Simulation summary

W(110)/NbN(110) by r2SCAN+rVV10 => work of separation W_sep 4.46 J m⁻², adhesion energy Wad (capped at twice the metal's surface energy) 4.46 J m⁻², contact angle θ 81.9 degrees, interfacial distance 1.87 Å